First-principles data

[HSE06] AgCu5P in P4/mmm, neutral Cu-on-P antisite, 28-atom cell, from the pure elements (remark: doubtful: it includes the strain energy of another functional's geometry): E_f = 1.44 eV
[PET-MAD-S 1.6 (machine-learned potential)] NaAlSe2 in C2/m: wavenumber of the lowest-lying optical phonon at the Brillouin zone centre (negative if imaginary) = 37.50 cm⁻¹
[r²SCAN] Fe2P2O7 (ferrous pyrophosphate) in C2/m, No. 12, (010) face, thickness t = 12.0 Å: electron affinity = 3.76 eV
[PET-OMat-S (machine-learned potential)] TaTiP2 in Pc, No. 7: volume per atom = 15.7 Å3/atom
[r²SCAN] TaNbN2 in P-62m, No. 189: unit-cell parameter a = 5.100 angstrom, c = 5.762 angstrom, ρ_calc = 11.59 g/cc, average nearest-neighbor distance = 2.227 angstrom, minimum interatomic distance = 2.225 angstrom
[PBEsol] SrAlSiH in P3m1, No. 156: calculated smallest valence-to-conduction band gap at the same k-point = 1.291 eV
[PBEsol] Rb2KTlBr4 in P2/m, No. 10, Te atom occupying a Br lattice site (next to 2 K, 3 Rb and 1 Tl), 1 out of 16: calculated largest eigenvalue gap in the neighborhood of the Fermi level = 2.383 eV, calculated energy separation between the highest filled and lowest empty states = 0.327 eV
[r²SCAN] Ni3GeSe4 in I-42m, (100) surface, 8.1 Å film: surface energy γ = 0.69 J/m^2
[r²SCAN0] YMoN3 in P21/m, No. 11: calculated E_g = 3.20 eV
[PBEsol] Y2FeRu3As2P2 in C2, No. 5: volume per atom = 15.7 Å3/atom
[N12] Si3GeS4Se4 in P1 (remark: doubtful: it includes the strain energy of another functional's geometry): energy relative to the composition-weighted average of SiSSe and GeSSe in their P21/c forms = -0.371 meV per atom
[AM05] CaPd4Al6 in P-6m2, No. 187, neutral Al self-interstitial, 33-atom cell, chemical potentials of the pure elements (remark: doubtful: it includes the strain energy of another functional's geometry): E_f = 1.11 eV